Computed values

Within r²SCAN with hybrid band edges, the a-Hf₀.₉In₀.₁O₁.₉₅/GaN insulator-semiconductor interface (remark: a learned potential made the glass; this method failed a lab check: barrier for electrons) is found to have an electron barrier of 1.354 eV. Within r²SCAN with HSE06 band edges, Ga₂AsSb(001) covered by CaSi (remark: this method failed a lab check: a barrier's change between two contacts on one III–V crystal; this method failed a lab check: a barrier's change between two nitrides or other such compounds on Si or Ge) is found to have an electron barrier of -0.13 eV and a hole barrier of 0.55 eV. Si(001) covered by ZrSi, with segregated Te was studied in r²SCAN with HSE06 band edges (remark: this method failed its lab check), where its electron barrier equals 0.37 eV and its hole barrier equals 0.75 eV. Within r²SCAN with HSE06 band edges, GaN(0001) covered by ZrNi₃ (remark: this method failed its lab check) is found to have an electron barrier of 1.57 eV and a hole barrier of 1.58 eV. Within r²SCAN with HSE06 band edges, Cd₂SeTe(001) covered by C₄₉-TiSi₂ (remark: this method failed a lab check: a barrier's change between two contacts on one III–V crystal; this method failed a lab check: a barrier's change between two nitrides or other such compounds on Si or Ge) is found to have an electron barrier of -0.12 eV and a hole barrier of 1.21 eV. the LaPd₃(100) [Pm3̄m]/Cu₂ZnGeTe₄(001) [I4̄] contact was studied in r²SCAN+rVV10 with HSE06 band edges (remark: this method failed a lab check: a barrier's change between two metals on one substrate), where its electron barrier equals 0.05 eV and its hole barrier equals 0.34 eV. Within r²SCAN with HSE06 band edges, Mo3Ge on Ga2AsSb(001) (remark: this method failed its lab check) is found to have an electron barrier of 0.10 eV and a hole barrier of 0.31 eV. Within r²SCAN with HSE06 band edges, CdZnTe₂(001) covered by ScSi (remark: this method failed a lab check: a barrier's change between two contacts on one III–V crystal; this method failed a lab check: a barrier's change between two nitrides or other such compounds on Si or Ge) is found to have an electron barrier of 0.59 eV and a hole barrier of 0.89 eV. the KBr(001) (rock salt type)–Zn(0001) interface was studied in r²SCAN+rVV10 with HSE06 band edges, where its electron barrier equals 2.76 eV. Pm-3m YPd3(100) on Fm-3m GeTe(100) was studied in r²SCAN+rVV10 with HSE06 band edges (remark: this method failed a lab check: a barrier's change between two metals on one substrate), where its electron barrier equals 0.49 eV and its hole barrier equals -0.21 eV. Within r²SCAN with HSE06 band edges, TiSe on GaAs(001) (remark: this method failed its lab check) is found to have an electron barrier of 0.79 eV and a hole barrier of 0.43 eV. Within r²SCAN+rVV10 with HSE06 band edges, the MnGa(001) [P4/mmm]/Si₃Ge(110) [P4̄m2] [diamond structure (100)] contact (remark: this method failed a lab check: a barrier's change between two metals on one substrate) is found to have an electron barrier of 0.36 eV and a hole barrier of 0.47 eV. Im-3m Na(110) on P2/c GdTaO4(001) was studied in r²SCAN+rVV10 with HSE06 band edges (remark: this method failed a lab check: a barrier's change between two metals on one substrate; 4f levels left out), where its electron barrier equals 0.40 eV and its hole barrier equals 5.20 eV. Ti(0001) on Hf-ended SrHfO3(010) (orthorhombic perovskite structure) was studied in r²SCAN+rVV10 with HSE06 band edges, where its electron barrier equals 1.64 eV. 4H-SiC(0001) covered by Ru₂Si was studied in r²SCAN with HSE06 band edges (remark: this method failed its lab check), where its electron barrier equals 1.24 eV and its hole barrier equals 1.90 eV. Y3Si5 on Si(110), with segregated Ti was studied in r²SCAN with HSE06 band edges (remark: this method failed its lab check), where its electron barrier equals 0.48 eV and its hole barrier equals 0.64 eV.